Calculated properties

In the lab, HfO2 (phase not stated) shows a smallest direct gap of 5.9 eV. At the GW (G0W0@PBEsol) level, anatase hafnia shows a calculated E_g (direct) of 6.742 eV.